Computed values

We ran LDA on GaAlAsSb [P3m1, No. 156] (remark: without LO-TO splitting) and found that its top optical phonon is 361 cm-1.

We ran GGA-PBEsol on Ru₂Cu₇ intermetallic [Immm, No. 71] (remark: without LO-TO splitting) and found that its top optical phonon is 275 cm-1.

We ran SevenNet-l3i5 (machine-learned potential) on Rh₅NiAl₆ intermetallic [Cmmm, No. 65] (remark: without LO-TO splitting) and found that its top optical phonon is 382 cm-1.

When C6H3I3 [P212121] (at 1.5 GPa) is calculated with r2SCAN+D3(BJ) (remark: without LO-TO splitting), the top optical phonon is 3196 cm-1.

We ran PET-OMAD-S+D3(BJ) (machine-learned potential) on GaAlTe2 [P-6m2] (remark: without LO-TO splitting) and found that its top optical phonon is 438 cm-1.

When TaV₂C₂ (tantalum vanadium carbide) [Immm, No. 71] is calculated with GGA-PBEsol (remark: without LO-TO splitting), the top optical phonon is 727 cm-1.

When Ti2Nb2C3 [R-3m] is calculated with PET-OMat-S (machine-learned potential) (remark: without LO-TO splitting), the top optical phonon is 644 cm-1.

We ran PET-OMAD-S (machine-learned potential) on YSc₂P₃ (yttrium scandium phosphide) [I4/mmm, No. 139] (remark: without LO-TO splitting) and found that its top optical phonon is 326 cm-1.

When AuAg₂In₂ intermetallic [I4mm, No. 107] is calculated with PET-OMat-S (machine-learned potential) (remark: without LO-TO splitting), the top optical phonon is 149 cm-1.

When Ti3WRu3Co [P4mm] is calculated with MACE-MPA-0 (machine-learned potential) (remark: without LO-TO splitting), the top optical phonon is 321 cm-1.

We ran HSE on LaPdSi2 [Cmcm] (remark: without LO-TO splitting) and found that its top optical phonon is 337 cm-1.

When CsTaCl6 [R-3] is calculated with WC (remark: without LO-TO splitting), the top optical phonon is 384 cm-1.

When VSnO₂ (vanadium tin oxide) [R3̄m, No. 166] is calculated with MACE-MPA-0 (machine-learned potential) (remark: without LO-TO splitting), the top optical phonon is 421 cm-1.

When Na₂Se₅ (sodium selenide) [C2/m, No. 12] is calculated with GGA-PBEsol (remark: without LO-TO splitting), the top optical phonon is 234 cm-1.

When Co₂NiGe (cobalt nickel germanide) [P4/mmm, No. 123] is calculated with r²SCAN (remark: without LO-TO splitting), the top optical phonon is 286 cm-1.

When FeCo₃Pt₃ intermetallic [Cm, No. 8] is calculated with MACE-MPA-0 (machine-learned potential) (remark: without LO-TO splitting), the top optical phonon is 221 cm-1.

When ZrCo5 [P6/mmm] is calculated with HSEsol (remark: doubtful; without LO-TO splitting), the top optical phonon is 355 cm-1.

When Cd2Zn3Te2O3 [P1] is calculated with GGA-PBEsol (remark: without LO-TO splitting), the top optical phonon is 498 cm-1.

When Ta₂NbIr₃Ga₃ intermetallic [Amm2, No. 38] is calculated with PET-MAD-S 1.6 (machine-learned potential) (remark: without LO-TO splitting), the top optical phonon is 243 cm-1.

When HfOS [P2₁3, No. 198] (-3% uniaxial deformation along [001]) is calculated with GGA-PBEsol (remark: without LO-TO splitting), the top optical phonon is 612 cm-1.

When Ba₂CN₂Cl₂ [C2/m, No. 12] is calculated with MACE-MPA-0 (machine-learned potential) (remark: without LO-TO splitting), the top optical phonon is 1995 cm-1.

When CuAl₂NSe₂ [I4̄m2, No. 119] is calculated with PET-MAD-S 1.6 (machine-learned potential) (remark: without LO-TO splitting), the top optical phonon is 542 cm-1.

When Bi₂Sb₂Se₃Te₃ [Pm, No. 6] is calculated with MACE-MPA-0 (machine-learned potential) (remark: without LO-TO splitting), the top optical phonon is 166 cm-1.

We ran PET-OMAD-S (machine-learned potential) on YPd₂Tl₃ intermetallic [P6/mmm, No. 191] (remark: without LO-TO splitting) and found that its top optical phonon is 188 cm-1.

We ran PET-MAD-S 1.6 (machine-learned potential) on Be2Ge2P3Bi [C2] (remark: without LO-TO splitting) and found that its top optical phonon is 574 cm-1.

We ran rVV10 on HfMo₂O₈ (hafnium molybdenum oxide) [P3̄m1, No. 164] (remark: doubtful: it relaxed to a cell whose proportions differ from the given one's by over 8%; without LO-TO splitting) and found that its top optical phonon is 979 cm-1.

When Heusler MnPd₂Sb [Fm3̄m, No. 225] is calculated with GGA-PBEsol (remark: without LO-TO splitting), the top optical phonon is 165 cm-1.

When FeNi₂Te₄ (iron nickel telluride) [C2/m, No. 12] is calculated with PET-OMat-S (machine-learned potential) (remark: without LO-TO splitting), the top optical phonon is 197 cm-1.

When TiPdSi (titanium palladium silicide) [P6₃mc, No. 186] is calculated with HSEsol (remark: without LO-TO splitting), the top optical phonon is 355 cm-1.

We ran SevenNet-0 (machine-learned potential) on ScAu₂Ga₇ intermetallic [I4/mmm, No. 139] (remark: without LO-TO splitting) and found that its top optical phonon is 174 cm-1.

When Hf₄Pt₃Pd intermetallic [Pm, No. 6] is calculated with SevenNet-0 (machine-learned potential) (remark: without LO-TO splitting), the top optical phonon is 143 cm-1.

We ran PET-OMat-S (machine-learned potential) on Hf₃SnSi (hafnium tin silicide) [Cmmm, No. 65] (remark: without LO-TO splitting) and found that its top optical phonon is 335 cm-1.